First-principles data

| Formula | Case | Functional | Remark | Result |
|---|---|---|---|---|
| InP | Pd_i defect, in the most stable geometry along its diffusion pathway | DFT-HSE06 | the same calculation in r2SCAN missed its lab check | isotropic elastic dipole in charge state 0 (positive for lattice expansion) 3.9 eV |
| amorphous indium gallium oxide with an atomic In:Ga ratio of 1:1 | Ga atom (with a share of the trapped electrons; neighbours O at 1.91, 1.92, 2.04 and 2.08 Å; nearest metal Ga at 3.00 Å; 1.52 Å from the defect) at an O vacancy (charge 0; the missing O was bonded to 3 In and 1 Ga; nearest metals Ga at 1.5 Å, In at 2.0 Å, In at 2.4 Å, In at 2.5 Å and Ga at 3.5 Å) | DFT-r2SCAN | a learned potential made the glass | Δn_s in the atomic sphere relative to the same atom without the defect 0.08 |
| Ge | (C_Ge + Bi_Ge) complex, total magnetization (μB): 0 for q = +1, 1 for q = 0 | DFT-HSE06 | - | charge-state transition level (+1/0) referenced to the VBM 0.46 eV; charge-state transition level (+1/0) under the CBM 0.33 eV |
| reaction Ni(CH3CH(CH3)NC(CH3)NC(CH3)CH3)(iPr-amd)* → Ni(iPr-amd)* + CH3CH(CH3)NC(CH3)NC(CH3)CH3* on Al-terminated NiAl(100) | iPr-amd: N,N'-diisopropylacetamidinate | optB88-vdW//rev-vdW-DF2 | the same calculation in rev-vdW-DF2 missed its lab check; only an estimate, as no saddle converged | forward barrier E_a,fwd, referenced to the adsorbed reactant 0.62 eV |